Simulation summary

We ran LDA on w-AlN:Sc with Sc at 8.33% of cation sites ((0001) film at -1% biaxial strain, one quasi-random Al44Sc4N48 cell, lowest unconstrained path found for polarization reversal in 48 formula units) (remark: not checked against measurements) and found that its polarisation switching barrier is 88.0 meV per formula unit.

We ran LDA on lanthanum-doped wurtzite AlN (16.7% of cation sites) with dopants filling consecutive basal planes in turn (stress-free, Al40La8N48 cell, uniform polarization reversal through the layered hexagonal structure) (remark: not checked against measurements) and found that its polarisation switching barrier is 344.4 meV per formula unit, its energy offset of the reversed-polarization state from the starting state, without dopant migration is 0.1 meV per formula unit and its ½ΔP on switching, c-axis component is 121.8 μC/cm².

We ran PBEsol on Ce-doped polar orthorhombic (Pca2_1) HfO2 with Ce on 6.25% of cation sites, the dopants filling adjacent cation planes normal to the polar phase's c axis in turn (stress-free, Hf30Ce2O64 cell, uniform polarization reversal through the tetragonal structure) (remark: not checked against measurements) and found that its polarisation switching barrier is 62.3 meV per formula unit, its energy offset of the reversed-polarization state from the starting state, without dopant migration is 0.0 meV per formula unit and its ½ΔP on switching, c-axis component is 51.7 μC/cm².

We ran PBEsol on polar orthorhombic (Pca21) Hf0.5Zr0.5O2 with La on 6.25% of the cation sites and compensating vacancies on 1.56% of the O sites ((111) film at +3% biaxial strain, one quasi-random Hf15Zr15La2O63 cell, lowest unconstrained path found for polarization reversal in 32 formula units) (remark: not checked against measurements) and found that its polarisation switching barrier is 27.1 meV per formula unit.

When Pca2₁ ZrO2 with 6.25% Al on cation sites, compensated by vacancies on 1.56% of O sites ((001) film at -1% biaxial strain, one quasi-random Zr30Al2O63 cell, lowest unconstrained path found for polarization reversal in 32 formula units) is calculated with LDA (remark: not checked against measurements), the polarisation switching barrier is 41.1 meV per formula unit.

We ran HSE06 on r2SCAN+rVV10 geometries on Pca2₁ Hf0.5Zr0.5O2 with 6.25% Y on cation sites, compensated by vacancies on 1.56% of O sites ((111) film at +2% biaxial strain, one quasi-random Hf15Zr15Y2O63 cell, uniform polarization reversal through the tetragonal structure) (remark: not checked against measurements) and found that its polarisation switching barrier is 33.4 meV per formula unit.

We ran r2SCAN+rVV10 on polar orthorhombic (Pca21) ZrO2 with Ba on 3.12% of the cation sites and compensating vacancies on 1.56% of the O sites ((111) film at -1% biaxial strain, one quasi-random Zr31BaO63 cell, uniform polarization reversal with oxygen crossing the cation planes, through Pbcm) (remark: not checked against measurements) and found that its polarisation switching barrier is 119.1 meV per formula unit, its energy offset of the reversed-polarization state from the starting state, without dopant migration is -2.5 meV per formula unit, its ½ΔP on switching, c-axis component is 61.8 μC/cm² and its spontaneous polarization Ps perpendicular to the film plane is 36.4 μC/cm².

We ran HSE06 on r2SCAN+rVV10 geometries on wurtzite AlN co-doped with Zn on 8.33% of cation sites and O on 8.33% of anion sites (stress-free, one quasi-random Al44Zn4N44O4 cell, uniform polarization reversal through the layered hexagonal structure) (remark: not checked against measurements) and found that its polarisation switching barrier is 223.7 meV per formula unit.